r2SCAN+D3(BJ) predicts that a two-dimensional crystal of ZnSnO₃ (two layers, turned 180°, O over a deeper O) has an interlayer binding energy Eb of the two sheets of 0.357 J/m^2.